| Formula | Space group | System | Theory | Remark | Result |
|---|---|---|---|---|---|
| Al4 Ge2 Rh1 Y2 | I4/mmm | - | SevenNet-0 (machine-learned potential) | without LO-TO splitting | highest-frequency Γ mode without LO–TO splitting 296 cm-1 |
| Ca1 Co2 Ge1 Si1 | I4mm | neutral Ge vacancy (VGe), 25-site supercell, all Δμ = 0 relative to the elemental phases | PBEsol | - | E_f 3.47 eV |
| Al2 Cl8 Ti1 | C2/c | Ta-on-Ti substitution (TaTi), 1 out of 4 | r²SCAN+D3(BJ) | - | cell parameter a 17.02 Å; cell length b 7.508 Å; c-axis lattice parameter 11.77 Å; doped-site bond distance d_avg, averaged over the 6 nearest neighbours 2.557 Å; change in cell volume per atom -0.204 % |
| Cu1 Mn4 Ti5(101) | P4/mmm | 11.6 Å thick film | PBEsol | - | work function 3.70 eV |
| Bi2 Mg1 Sr2(110) | Cmc2_1 | 9.4 Å thick film | optB88-vdW | - | ionisation energy 2.77 eV |
| K2 Nb1 O6 Ta1 | I4mm | - | r2SCAN | - | formation energy from the elements -2.89 eV atom⁻¹ |
| Al7 Ga1 P8 | P3m1 | neutral Al antisite on the Ga site (AlGa), 64-site supercell, all Δμ = 0 relative to the elemental phases | vdW-DF-cx | doubtful: it includes the strain energy of another functional's geometry | E_f -0.46 eV |
| Co1 Ni3 Rh12 | P4/mmm | Ir-on-Rh substitution (IrRh) (site 1 of 5), dopant: Ir, 8.33% | HSE12s | doubtful | total spin moment per cell 14.73 Bohr magnetons |
| Ca1 Ir2 O6(11-20) | P-31m | 10.5 Å thick film | PBEsol | doubtful | work function 5.67 eV |
| Ta1 Ti1(001) | P4/nmm | 12.9 Å thick film | LDA | - | density of states within about 0.2 eV of the Fermi energy 1.637 states/eV per atom |
| YAg2In | Fm-3m | (110) surface, 7.3 Å film | HSE06 | - | calculated band-gap energy 0.00 eV |
| As2 Hf1 S2 Zr1 | C2 | - | r2SCAN | - | cell parameter a 6.258 Å; cell length b 12.41 Å; c-axis lattice parameter 3.630 Å |
| Pd1 Pt2 V1 | P4/mmm | neutral vanadium antisite on the Pd site, 32-atom simulation cell | vdW-DF2 | - | density of states within about 0.4 eV of the Fermi energy 1.088 states/eV per atom; near-E_F spin polarization 53.43 %; total spin moment per cell 11.11 Bohr magnetons; highest spin magnetic moment among all atomic sites 1.498 Bohr magnetons |
| Co1 Ni2 Zn1 | I4/mmm | Pt-on-Co substitution (PtCo), 1 out of 8 | r2SCAN | - | density of states within about 0.4 eV of the Fermi energy 0.720 states/eV per atom; near-E_F spin polarization -58.95 %; highest spin magnetic moment among all atomic sites 2.038 Bohr magnetons |
| In4 Pd5 Zr1 | P4/mmm | - | PBEsol | - | density of states within about 0.2 eV of the Fermi energy 0.415 states/eV per atom |
| delafossite PdCoO2 | - | Fe-on-Pd substitution (FePd), 1 out of 7 | r2SCAN | doubtful: the run may have ended in a false, metastable or unconverged electronic or spin state | density of states within about 0.4 eV of the Fermi energy 0.201 states/eV per atom; near-E_F spin polarization -12.80 %; total spin moment per cell 3.585 Bohr magnetons; highest spin magnetic moment among all atomic sites 3.398 Bohr magnetons |